Computed values

Crystal & Space group & System & Theory & Remark & Result \\
\hline
4H polytype of SiC (P6₃mc) in which tin occupies 1.56% of the carbon sites (7.6×10²⁰ dopants per cm³) & - & uncharged dopants in a regular array, each on a hexagonal site next to 4 silicon atoms, r2SCAN lattice as before doping, 3m symmetry at the dopant, SOC ignored & TASK on r2SCAN geometries & not checked against measurements; another form is close in energy, and other methods may prefer it & electron–dopant scattering potential (rms matrix element × cell volume) for states 1.18 Å⁻¹ apart and 0.00 eV from the band edge 110 eV Å³ \\
a Ga dangling bond (backed by three N) near the interface of Si3N4 on GaN(1-100) & - & 0.7 Å into the GaN from interface 1, total charge 0, reaction: Ga• + H2 → Ga-H + H & LC-ωPBE & one path at one site in one model; not checked against measurements & initial-state energy on the reaction path, measured from the bare neutral dangling bond and isolated H2 0.56 eV; total-energy change from separated reactants to separated products 1.31 eV \\
a-Si3N4 with 4.3 NH2/nm² and 4.3 NH/nm² & - & reacted MeCHO (inserted into a surface Si-N bond), 0.86 nm⁻² coverage & r2SCAN on r2SCAN+rVV10 geometries & one small patch, and a learned potential made the glass; the surface is metastable, as it has a lower form; other products may be lower & adsorption-induced vacuum level shift ΔE_vac (relative to the surface without adsorbate) 0.16 eV \\
bare a-InGaZnO4 & - & Zn atom (bonded to 2 C, and to O and Zn of the surface) of intact adsorbed ZnMe2, 0.86 nm⁻² coverage & r2SCAN+rVV10 & one small patch, and a learned potential made the glass; at best metastable, as a reacted form is lower & d_min(Zn–C) 1.93 Å; length of the longest zinc–carbon bond 2.10 Å; adsorbate–substrate bond distance d(Zn–O) 2.08 Å; Zn–Zn bond length to the surface 2.66 Å; z coordinate relative to the highest non-hydrogen atom of the slab without adsorbate 0.6 Å \\
Ta & Im-3m, cubic & P_{Ta} center & DFT (PBEsol) & not checked against measurements & formation energy relative to the most stable P site 0.00 eV \\
CH2CO(ads) on Cu(111) & - & - & rev-vdW-DF2 & - & shortest C–Cu bond length between adsorbate and surface 2.27 Å; C–H bond length in the adsorbate 1.09 Å; intramolecular C–C bond length of the adsorbed species 1.34 Å; C–O bond length in the adsorbate 1.16 Å \\
Si(OEt)4 adsorbed on bare C54-TiSi2(001) & - & non-dissociative adsorption, θ = 0.64 nm⁻² & r2SCAN+rVV10 & not checked against measurements; the thin slab distorts; the surface is metastable, as it has a lower form & ΔE_ads (negative means binding) -1.95 eV \\
gas-phase ion-pair formation e⁻ + YMe2(OH) → YMe2⁺ + OH⁻ + e⁻ & - & - & PBE0-D3(BJ)//ωB97X-D3(BJ) & not checked against measurements & thermodynamic energy threshold E_thr at 0 K 9.37 eV \\
SiO2(101) surface in the α-cristobalite phase with a silanol number of 4.9 OH/nm² (single silanols) & - & etch step (*O)2SiF2 + MeOH(g) → (*O)SiF2(OCH3) + *OH (MeOH breaking the Si-O back bond; once the site has reacted with 1 HF), cell area 1.63 nm² & r2SCAN+rVV10 & charges from the smooth valence density & transition-state Bader charge summed over all atoms of the incoming gas -0.03 e; net Bader charge on the atoms originating from the gas, with the products adsorbed -0.10 e \\
anatase-phase TiO2 with 1 In substituted for Ti and 1 H inserted interstitially in a cell of 8 formula units & - & most stable ordering identified (Cm), optimized at zero stress & DFT-LDA & not checked against measurements & calculated bandgap energy 2.1 eV \\
gas-phase reaction Ir(Me-amd)(C2H4)2 → Ir(Me-amd)(C2H4) + C2H4 & - & Me-amd: N,N'-dimethylacetamidinato & ωB97M(2)//PBE0-D3(BJ) & not checked against measurements & bond strength as the dissociation enthalpy at T = 298 K 219.9 kJ/mol \\
missing O atom near the SiO2-on-Si3N4 interface & - & a-SiO2 side, 4.1 Å from interface 2, site with 2 Si nearest neighbors & TASK & one site in one model; not converged with the cell's size; the same calculation in HSE06 missed its lab check & effective correlation energy U_eff at charge state +1 0.59 eV; effective correlation energy U_eff at charge state 0 0.30 eV \\
*CCHCHCHC + *O → *CCHCCHC + *OH on Co(0001) & - & - & RPBE//rev-vdW-DF2 & not checked against measurements & reaction energy with each species adsorbed separately 1.25 eV \\
CF4 adsorbed on Mo(110), with half a layer of O in threefold hollows (2×1) & - & coverage 0.89 per nm², intact & r2SCAN+rVV10 & - & shortest nonbonded F···Mo distance between adsorbate F and surface Mo 3.33 Å; largest change in C–F bond distance upon adsorption 0.008 Å \\
substoichiometric polar Pca2_1 Hf0.75Zr0.25O2 with uncompensated oxygen vacancies occupying 6.25% of the O sublattice & - & fully relaxed, single Hf24Zr8O60 SQS & r2SCAN meta-GGA & not checked against measurements & Hill-averaged bulk modulus 205 GPa; Hill-averaged shear modulus 108 GPa \\
an isolated pair of neutral Ti and Tl atoms & - & lowest electronic state found, relative to the separate atoms & scalar-relativistic ωB97M-V & not checked against measurements & V(r = 0.7 Å) 756.7 eV; V(r = 0.8 Å) 451.8 eV; V(r = 0.9 Å) 281.5 eV \\
MoSi2 & - & ledge along [1-11] on the (110)-oriented surface, C11b structure, unreconstructed, one layer high, from the vicinal (4 3 -1) surface with terraces 13.7 Å wide, second lowest-energy edge termination in PBEsol at midway chemical potentials, whose least coordinated atom is Si with 5 neighbours, with 1 more Si atom per period than the crystal and its terraces would have & r2SCAN+rVV10 on rescaled PBEsol geometries & such dipoles came out smaller than the few measured ones & step-edge dipole p_step per unit cell along the step (positive if the work function drops) -0.700 D \\
bare (110) face of tungsten & - & reaction [CH2O]* + Mo(NtBu)2(NMe2)2 → NMe2* + [CH2O]Mo(NtBu)2(NMe2)* (Mo(NtBu)2(NMe2)2 = bis(tert-butylimido)bis(dimethylamido)molybdenum) at a full inhibitor layer of trimethoxy(propyl)silane (bound by Si(nPr)(OMe)3 → SiC5H13O2* + CH2O* + ½ H2; 2.0 per nm²), 10 Pa gas pressure, 1.48 nm² cell & transition-state theory on r2SCAN+rVV10 & not checked against measurements; an unconfirmed saddle; with estimated vibrations & kB T² d ln k/dT for the reaction from the adsorbed state at 250 °C 2.34 eV; log10 A (s⁻¹), reaction from the adsorbed state, 250 °C 9.3; decadic logarithm of the rate coefficient in s⁻¹ for reaction out of the adsorbed state at 250 °C -13.3; log10 of the back-reaction rate constant in s⁻¹ at 250 °C 7.7; log10 of the forward turnover frequency in s⁻¹ at 250 °C, neglecting the reverse reaction -21.3 \\
gas-phase dipolar dissociation e⁻ + P(SiH3) → SiH3⁺ + P⁻ + e⁻ & - & - & ωB97M-V//ωB97X-D3(BJ) & not checked against measurements & thermodynamic energy threshold E_thr at 0 K 9.91 eV \\
amorphous In-Ga-Zn oxide (In:Ga:Zn = 2:2:1) & - & O atom (bonded to 3 In and 1 Zn; 3.95 Å from the defect) at interstitial H (charge -1; as a hydroxyl; nearest metals Ga at 2.4 Å, In at 2.4 Å, Zn at 2.5 Å, Zn at 2.7 Å and In at 3.1 Å) & r2SCAN meta-GGA & not checked against measurements; a learned potential made the glass; metals trap two of the electrons, and in HSE06 such forms are almost never as stable as charge +1; includes a lasting rearrangement of the glass; without the cell's charged background, about 0.2 eV higher per unit of positive charge; with the core hole its sign may differ & initial-state O 1s core-level shift (CLS) from the mean O binding energy in the defect-free film -0.21 eV; initial-state oxygen 1s core-electron binding energy minus that of the same atom without the defect -0.07 eV \\
wurtzite-type GaN with scandium substituted on 41.7% of the cation sites & - & ε = -1% (biaxial), (0001) film, Ga28Sc20N48 SQS supercell, collective wurtzite-to-wurtzite inversion via the layered-hexagonal geometry & DFT (PBEsol) & the same calculation in r2SCAN+rVV10 missed its lab check; real films switch at far lower fields & intrinsic coercive field from the maximum slope of the switching path, forward 23.4 MV/cm; ideal coercive field from the steepest point of the switching energy profile, backward 23.3 MV/cm \\
O vacancy near the interface of HfO2/SiO2 on Si(001) & - & Si-coordinated site (CN = 2) in a-SiO2, d = 2.2 Å from interface 1, upper Si(001) face in contact with SiO2 & TASK & one site in one model; one charge is only metastable; not converged with the cell's size; the same calculation in HSE06 missed its lab check & energy of the +2/+1 charge transition level above the valence-band maximum of silicon -1.39 eV; energy of the +2/0 charge transition level above the valence-band maximum of silicon -1.07 eV; energy of the +1/0 charge transition level above the valence-band maximum of silicon -0.74 eV \\
the aqueous cleavage of the Al-Sb bond of Al(OH)2(H2O)-SbH2 (a cluster model of AlSb) by acid hydrolysis with H3O⁺ & - & 3 further explicit waters, etchant at 1 mol/L, hydrolysis & LC-ωPBE-D3(BJ)/SMD//B3LYP-D4 & this method missed its lab check; in ωB97M-V/SMD it lies below a neighboring minimum, so is no barrier from that side; includes the metal's uptake of water; the metal may hold too few waters & TS2 free energy referenced to the free reactants (H-transfer step, T = 25 °C) 13.9 kJ/mol \\
the gas-phase dissociative ionization e⁻ + SnH3I → SnH2I + H⁺ + 2 e⁻ & - & - & r2SCAN-D4//ωB97X-D3(BJ) & not checked against measurements & thermodynamic energy threshold E_thr at 0 K 16.56 eV \\